First-principles data

- hydrogen interstitial (H_i) in a-In-Ga-Zn-O with In:Ga:Zn = 5:1:6, mean over sites, E_F = E_c, versus ½H₂: HSE (remark: a learned potential made the glass; not checked against measurements) energy of formation for charge state +1 -0.93 eV, formation energy in charge state -1 (hydride configurations only for charge -1) 1.21 eV
- CCC_ads on ruthenium (0001): RPBE//rev-vdW-DF2 (remark: the same calculation in rev-vdW-DF2 missed its lab check) formation energy w.r.t. CH₄(g) + H₂(g) 5.29 eV
- CH3NH adsorbed on Si-terminated MnP-type RhSi(011) (axes b < a < c): r2SCAN+rVV10//rev-vdW-DF2 (remark: the same calculation in rev-vdW-DF2 missed its lab check) formation energy relative to CH₄(g), NH₃(g) and H₂(g) -0.01 eV
- substitutional nitrogen impurity (N_O) in amorphous In-Ga-Zn-O of composition In:Ga:Zn = 1:1:2, O site with bonds to Ga (1.84, 1.88 Å) and Zn (1.97 Å) before defect formation, ε_F at the CBM, μ = ½E(N₂) and ½E(O₂): HISS (remark: a learned potential made the glass; not checked against measurements, and a related check on crystals missed; a single hole may be bound too weakly; one site in one model) energy of formation for charge state 0 4.46 eV
- SiHCl adsorbed on Ni-terminated δ-Ni2Si(100) (axes b < a < c): optB88-vdW//rev-vdW-DF2 (remark: the same calculation in rev-vdW-DF2 missed its lab check) formation energy relative to SiH₄(g), HCl(g) and H₂(g) -2.00 eV
- CH₂CH₂CHC_ads on iridium (211): rev-vdW-DF2 (remark: this method missed its lab check) formation energy w.r.t. CH₄(g) + H₂(g) 2.63 eV
- CH₃CHCH adsorbed on the (110) facet of Mo₃Si with Si as the terminating layer: r2SCAN+rVV10//rev-vdW-DF2 (remark: the same calculation in rev-vdW-DF2 missed its lab check) formation energy w.r.t. CH₄(g) + H₂(g) 2.56 eV
- CH3NC(CH3)NC adsorbed on Co/Si-terminated CoSi(100): r2SCAN+rVV10//rev-vdW-DF2 (remark: the same calculation in rev-vdW-DF2 missed its lab check; the slab's lower magnetic state isn't used) formation energy relative to CH₄(g), NH₃(g) and H₂(g) 5.12 eV
- RhF₂_ads on rhodium (111): rev-vdW-DF2 (remark: this method missed its lab check) formation energy w.r.t. Rh(s) + HF(g) + H₂(g) 0.94 eV
- interstitial carbon close to the interface of SiO₂ with the (112̄0) face of 4H-SiC, 2.2 Å into the amorphous SiO2 from interface 1, bonded to 1 O + 1 Si at charge +2, bonded to 1 O + 2 Si at charge -2, Fermi level at the VBM of 4H-SiC, against graphite: HSE (remark: one site in one model; includes a wider rearrangement of the stack; not checked against measurements) formation energy for a defect charge of +1 3.72 eV, formation energy for a defect charge of 0 4.04 eV, formation energy for a defect charge of -1 7.59 eV
- SiF₂I on Si-terminated tetragonal MoSi₂(112): optB88-vdW//rev-vdW-DF2 (remark: the same calculation in rev-vdW-DF2 missed its lab check; some starts fell apart, so it may be short-lived) ΔE_f [HF(g)/SiH₄(g)/HI(g)/H₂(g) reference] -4.36 eV
- oxygen interstitial (O_i) in a-In-Ga-Zn-O with In:Ga:Zn = 3:1:1, at a site where it rests at charge 0 as a peroxide ion, with O bonded to In at 2.16 Å, In at 2.26 Å, In at 2.42 Å, and O bonded to In at 2.23 Å, In at 2.30 Å, In at 2.35 Å, Fermi level at the conduction band minimum, against ½O2: DD-PBE0 (remark: a learned potential made the glass; not checked against measurements, and a related check on crystals missed; one site in one model) energy of formation for charge state 0 0.69 eV, energy of formation for charge state -2 -0.82 eV